Computed values

Within r²SCAN ΔSCF on r²SCAN+rVV10 geometries, a surface Ta atom (bonded to 10 Ta, and to 2 Cl and Ta of the adsorbate; level with the adsorbate-free surface's top heavy atom) beside reacted TaCl5 (split into Cl3Ta (on Ta) and 2 × Cl (on Ta)) on pristine Ta(110) (surface concentration Γ = 0.81 nm⁻²) (remark: its lab check passed, but had no case like this; other products may be lower) is found to have a core-level Ta 4f7/2 binding energy (from the Fermi level, calibrated to one measured line) of 21.94 eV, a core-level Ta 4f7/2 binding-energy shift (relative to the substrate's own line) of 0.38 eV, an initial-state part of the Ta 4f7/2 shift (relative to the substrate's own line) of 0.41 eV and a final-state (screening) part of the Ta 4f7/2 shift (relative to the substrate's own line) of -0.03 eV.
An O atom (in C5HF6O2, which has no bond to the surface; bonded to C; accepting 2 H bonds from O; one of 2 alike) of reacted hexafluoroacetylacetone (enol) (split into C5HF6O2 (with no bond to the surface) and H (on O)) on GaN(0001) with OH (θ = 3/4) and H$_{2}$O (θ = 1/4) coadsorbed on separate top-layer Ga atoms (surface concentration Γ = 0.95 nm⁻²) was studied in PBEsol ΔSCF on r²SCAN+rVV10 geometries (remark: its lab check passed, but had no case like this; the slab has an unscreened polarization field; the surface is metastable, as it has a lower form; the slab's own field lowers the top's lines by roughly 0.2 eV against the substrate's; other products may be lower), where its core-level O 1s binding energy (from the vacuum level of the adsorbate-free surface, calibrated to one measured line) equals 536.49 eV.
Within r²SCAN molecular dynamics, the recoil ejection of SiH from the surface of clean Si(100)-p(2×2) buckled-dimer surface after addition of 1.7 H atoms per nm² (9.505 eV center-of-mass recoil of SiH along the outward normal, with its Si atom 1.38 Å below the highest atom and 3 Si-Si bonds to the substrate, cell area 1.18 nm², T = 0 K, one trajectory) is found to have a greatest force pulling the SiH back of 4.57 eV/Å, a rise of the SiH at the greatest force of 1.06 Å, an angle of its flight from the normal (as the SiH comes clear) of 34 degrees, a kinetic energy of its lateral motion (as the SiH comes clear) of 0.47 eV, a kinetic energy of its rotation and vibration (as the SiH comes clear) of 0.07 eV and a kinetic energy of the slab (as the SiH comes clear) of 0.74 eV.
Within RPBE on r²SCAN geometries, a Sb-on-Ta substitution in NTa (P-6m2) (remark: not checked against measurements) is found to have a solution energy (against bulk Sb and bulk Ta) of 5.52 eV.
Within DFT (r2SCAN), an In atom (bonded to 6 O; 3.77 Å from the defect) at an O vacancy (charge 0; the missing O was bonded to 2 In and 1 Ga; nearest metals Ga at 1.6 Å, In at 2.0 Å, In at 2.6 Å, In at 3.1 Å and In at 3.4 Å) in amorphous In-Ga oxide (In:Ga = 2:1) (remark: such values missed their lab check, which had only other elements; a learned potential made the glass) is found to have a quadrupole coupling C_Q of ¹¹⁵In of 216 MHz and a field-gradient asymmetry η of 0.78.
Within r²SCAN+rVV10, a gain peak (mostly the antisymmetric C-H stretch of CH3 bonded to Si) in the infrared difference spectrum (after less before, reacting groups only, field normal to the surface, 20 cm-1 line width) of the step Ge-H* + SiMe3(NMe2) → Ge-SiMe3* + HNMe2 on hydrogen-terminated germanium (111) with one hydrogen atom on every surface atom (simulation cell of 1.2 nm²) (remark: not checked against measurements; the product may have lower forms) is found to have an infrared intensity gained (per cell, as that of one line of the same height) of 15 km/mol.
Within RPBE//rev-vdW-DF2, the reaction IrCp(CO)2* → Ir(CO)2* + (Cp)* on Ir(111) precovered with 5.0 O per nm² (1.61 nm² cell) (remark: DFT didn't follow the whole path) is found to have an energy of the transition state relative to the gas-phase reactant of 0.01 eV and an energy of the transition state less that on the clean surface, both relative to the gas of 0.94 eV.
the gas-phase oxidative addition Ir(MeCp) + Cl2 → Ir(MeCp)Cl2 was studied in collision theory for hard spheres 5 Å across (remark: not checked against measurements; no saddle was found, and the real rate may be far lower; needs a change of spin, so may be far slower; may be far slower at low pressure), where its log10 of an upper bound on the rate constant in cm³ molecule⁻¹ s⁻¹ (100 °C, singlet path, high-pressure limit) equals -9.5, its log10 of an upper bound on the rate constant in cm³ molecule⁻¹ s⁻¹ (200 °C, singlet path, high-pressure limit) equals -9.5, its log10 of an upper bound on the rate constant in cm³ molecule⁻¹ s⁻¹ (300 °C, singlet path, high-pressure limit) equals -9.4 and its log10 of an upper bound on the rate constant in cm³ molecule⁻¹ s⁻¹ (400 °C, singlet path, high-pressure limit) equals -9.4.
Within hybrid DFT (HSE06), Ca on Ga's site next to N on O's site in β-Ga2O3 (C2/m) (in its lowest form at each charge) (remark: the supercell may bias an open shell's anisotropy; not checked against measurements) is found to have a lowest principal value of the elastic dipole (positive if it expands the crystal) (charge +3, Fermi level at the valence band top) of 16.5 eV, a middle principal value of the elastic dipole (positive if it expands the crystal) (charge +3, Fermi level at the valence band top) of 23.8 eV and a highest principal value of the elastic dipole (positive if it expands the crystal) (charge +3, Fermi level at the valence band top) of 32.3 eV.
The reaction Br* + H* → HBr(g) (recombinative desorption) at facing atoms of two dimer rows (Ge-Br and Sn-H) on (001)-(2×1) surface of Ge, clean away from the reaction site (surface supercell of 2.56 nm²) was studied in r²SCAN+rVV10 (remark: this method missed its lab check on barriers), where its activation barrier equals 0.99 eV, its reverse barrier (from the adsorbed products) equals 0.00 eV and its overall barrier (largest rise from any state to a later one, desorption included) equals 1.45 eV.
the reaction Ru(CH3)Cp(CO)2* → Ru(CH2)Cp(CO)2* + H* on Ru(0001) precovered with 10.1 H per nm² (A = 1.59 nm²) was studied in r²SCAN+rVV10//rev-vdW-DF2 (remark: the same calculation in rev-vdW-DF2 missed its lab check on clean surfaces' barriers; the search may have missed a lower arrangement of the layer), where its activation barrier from the adsorbed reactant equals 0.48 eV, its energy of the transition state relative to the gas-phase reactant equals -2.49 eV and its energy of the transition state less that on the clean surface, both relative to the gas equals 0.59 eV.
An O atom (bonded to 3 In and 1 Zn; 3.20 Å from the defect) at an O vacancy holding two H (charge 0; as two H on metals; the missing O was bonded to 4 In; nearest metals In at 1.9 Å, In at 2.1 Å, In at 2.4 Å, In at 2.6 Å and In at 3.4 Å) in amorphous indium zinc oxide with an atomic In:Zn ratio of 2:1 was studied in HSE06 on r²SCAN geometries (remark: such values missed their lab check; a learned potential made the glass), where its quadrupole coupling C_Q of ¹⁷O equals 2.41 MHz.